Compound & Symmetry & Functional & Bulk modulus B$_0$ [GPa] \\
\hline
Mg$_2$RhPt & Fm$\bar{3}$m, no. 225 & r2SCAN & 135 \\
Sr$_2$Pt$_5$Au$_5$ & Pmmm, no. 47 & r2SCAN & 138 \\
CaY5 & Cm & r2SCAN & 36 \\
FeNbO$_3$F & P2$_1$/m, no. 11 & r2SCAN+U & 123 \\
ordered Ga$_{0.3}$Al$_{0.7}$ & C2/m, no. 12 & r2SCAN & 82 \\
GdMn$_{12}$ & Imm2, no. 44 & r2SCAN & 66 \\
MnAuAl2 & P4/mmm & r2SCAN & 120 \\
Sc$_2$MgRh$_5$B$_2$ & P4/mbm, no. 127 & r2SCAN & 181 \\